First-principles data

Within MGGAC, Ag4Au5Zn in P2/m (+1% uniaxial strain along [100]) is found to have a D(E) averaged from about 0.2 eV below to about 0.2 eV above EF of 0.263 states/eV per atom. Within MACE-MPA-0 (machine-learned potential), tetragonal Ag₉NiTa₂ in I4/mmm (I4/mmm order with 67% unlike pairs) is found to have a Voigt–Reuss–Hill shear modulus of 31.84 GPa, an isotropic Young's modulus in the Voigt–Reuss–Hill (VRH) scheme of 87.02 GPa, a highest Γ-point phonon frequency of the simulation cell of 167.1 cm-1, an energy relative to the ordered P4/mmm structure of 32.27 meV atom⁻¹, a Hill-averaged Poisson ratio of 0.366 and a longitudinal wave speed cL in a polycrystal of 3.708 km/s.